Computed values

Crystal	Symmetry	Functional	Density of states within about 0.4 eV of the Fermi level [states/eV per atom]	Shear modulus (Hill average) [GPa]	Young's modulus (Hill average) [GPa]	Poisson's ratio (Hill average)	Longitudinal speed of sound in a polycrystal [km/s]	Transverse speed of sound in a polycrystal [km/s]
Y3Co4As4	Immm	GGA-PBEsol	0.722	68.01	174.8	0.285	5.522	3.027